Simulation summary

## Mo(NH2)I* decomposition to Mo(NH)I* + H* over Mo/N-terminated β-Mo2N(001)
r2SCAN+rVV10//rev-vdW-DF2 results
remark: this method puts whole depositions too far uphill; the program warned about an electronic state
surface reaction energy ΔE, each adsorbate in its own cell: 0.02 eV